Calculated properties

Formula & Symmetry & Functional & Result \\
\hline
AlB2P2As & I-4m2 & PBEsol & stiffness matrix element C13 74.25 GPa; stiffness matrix element C33 247.9 GPa; stiffness matrix element C44 99.52 GPa; Poisson's ratio νH in the Hill approximation 0.211; theoretical Vickers hardness (Hv, empirical model) 13.37 GPa; longitudinal acoustic velocity (polycrystalline average) 8.399 km/s \\
Hg1 Se2 Sn1 & #123 & PBEsol & stiffness matrix element C13 33.39 GPa; stiffness matrix element C33 124.2 GPa; stiffness matrix element C44 15.27 GPa; Poisson's ratio νH in the Hill approximation 0.336; longitudinal acoustic velocity (polycrystalline average) 3.389 km/s; transverse wave speed cT in a polycrystalline solid 1.685 km/s \\
Ga1 Tl2 Zr1 & #139 & HSE06 & stiffness matrix element C13 43.00 GPa; stiffness matrix element C33 137.4 GPa; stiffness matrix element C44 47.30 GPa; Poisson's ratio νH in the Hill approximation 0.259; longitudinal acoustic velocity (polycrystalline average) 3.639 km/s; transverse wave speed cT in a polycrystalline solid 2.077 km/s \\
Bi1 F1 Te1 & #156 & rVV10 & stiffness matrix element C13 27.31 GPa; stiffness matrix element C33 29.61 GPa; stiffness matrix element C44 12.54 GPa; Poisson's ratio νH in the Hill approximation 0.318 \\
ScZrP2 & R-3m & PBEsol & stiffness matrix element C13 90.08 GPa; stiffness matrix element C33 190.9 GPa; stiffness matrix element C44 104.5 GPa; Poisson's ratio νH in the Hill approximation 0.245; longitudinal acoustic velocity (polycrystalline average) 7.029 km/s; transverse wave speed cT in a polycrystalline solid 4.085 km/s \\
Ca1 O6 Sc2 Zr1 & #146 & PBEsol & stiffness matrix element C13 96.71 GPa; stiffness matrix element C33 212.3 GPa; stiffness matrix element C44 71.14 GPa; Poisson's ratio νH in the Hill approximation 0.303; longitudinal acoustic velocity (polycrystalline average) 7.748 km/s; transverse wave speed cT in a polycrystalline solid 4.119 km/s \\
Au2 Ca1 In1 & #123 & HSE06 & stiffness matrix element C13 52.73 GPa; stiffness matrix element C33 90.49 GPa; stiffness matrix element C44 24.20 GPa; Poisson's ratio νH in the Hill approximation 0.341; longitudinal acoustic velocity (polycrystalline average) 3.026 km/s; transverse wave speed cT in a polycrystalline solid 1.488 km/s \\
BaGa2PbO6 & R-3 & HISS & stiffness matrix element C13 44.68 GPa; stiffness matrix element C33 167.6 GPa; stiffness matrix element C44 25.35 GPa; Poisson's ratio νH in the Hill approximation 0.314; longitudinal acoustic velocity (polycrystalline average) 5.254 km/s; transverse wave speed cT in a polycrystalline solid 2.736 km/s \\
Ir2 Ru1 & #164 & PBEsol & stiffness matrix element C13 180.7 GPa; stiffness matrix element C33 761.8 GPa; stiffness matrix element C44 217.6 GPa; Poisson's ratio νH in the Hill approximation 0.235; longitudinal acoustic velocity (polycrystalline average) 6.010 km/s; transverse wave speed cT in a polycrystalline solid 3.538 km/s \\
YInSe3 & R3m & rev-vdW-DF2 & stiffness matrix element C13 17.47 GPa; stiffness matrix element C33 48.55 GPa; stiffness matrix element C44 12.89 GPa; Poisson's ratio νH in the Hill approximation 0.282 \\
Bi1 Hf2 Nb1 & #123 & AM05 & stiffness matrix element C13 82.86 GPa; stiffness matrix element C33 192.9 GPa; stiffness matrix element C44 65.77 GPa; Poisson's ratio νH in the Hill approximation 0.288; longitudinal acoustic velocity (polycrystalline average) 4.011 km/s; transverse wave speed cT in a polycrystalline solid 2.188 km/s \\
Cu1 Ta3 & #123 & HSE06 & stiffness matrix element C13 144.4 GPa; stiffness matrix element C33 250.0 GPa; stiffness matrix element C44 63.84 GPa; Poisson's ratio νH in the Hill approximation 0.353; longitudinal acoustic velocity (polycrystalline average) 4.238 km/s; transverse wave speed cT in a polycrystalline solid 2.018 km/s \\